First-principles data

1. Sc6Ni5 in Immm: r²SCAN+DMFT at 600 K with a fixed double counting (remark: with mostly assumed scattering) κ_e(600 K) from paramagnetic DMFT 30.9 W m-1 K-1
2. InAsS in Pnma: rev-vdW-DF2 ω_max(Γ) without LO-TO splitting 291 cm^-1
3. Mg2Ni2Sn in P-3m1, trigonal: r²SCAN+rVV10 ħω_p,a 6.27 eV, b-axis plasma energy ħω_p 6.27 eV, c-axis plasma frequency 4.76 eV, intraband plasma frequency maximised over crystal directions 6.27 eV
4. Fe4O3F5 in Cmcm, orthorhombic: r²SCAN+U calculated density 4.50 g/cm³, decomposition energy (negative if stable) 38 meV per atom
5. (110)-oriented L12 TiIr3 surface in Pm-3m, cubic: DFT-r2SCAN E_vac − E_F 4.56 eV
6. μ-Nb7Fe6: DFT-r2SCAN rigidity modulus 79 GPa, elastic modulus 206 GPa
7. GaSiO3 in I41/a, temperature: 300: Boltzmann equation in PET-MAD, on a structure that the potential relaxed and DFT didn't relative coherence contribution to the lattice thermal conductivity at 300 K (BTE, machine-learned potential) 68.19 %, Γ_4ph/Γ_total of heat-carrying modes (300 K, BTE, ML potential) 10.8 %, Λ at κ_cum/κ_L = 0.5 (MLP-based phonon BTE, 300 K) 1.1 nm, lattice thermal conductivity along the a axis at 300 K from the Boltzmann transport equation with a machine learning interatomic potential 0.92 W m-1 K-1, BTE-calculated LTC along the b axis at 300 K using a machine-learning force field (MLFF) 0.92 W m-1 K-1, lattice thermal conductivity κ_L in the c direction at 300 K from the phonon BTE with a machine learning interatomic potential 0.98 W m-1 K-1
8. (310)-oriented luzonite-type Ga0.75Al0.25As surface: DFT-r2SCAN surface energy γ 0.94 J m-2